{"compound": "tetragonal Na₂HgSnSe₄", "space_group": "I4̄", "system": "(100)-oriented surface, 16.8 Å film", "method": "AM05", "VBM depth below vacuum [eV]": 5.4}
{"compound": "orthorhombic BaHfSe₃", "space_group": "Cmcm", "system": "(110)-oriented surface, 10.0 Å film", "method": "optB88-vdW", "VBM depth below vacuum [eV]": 5.1}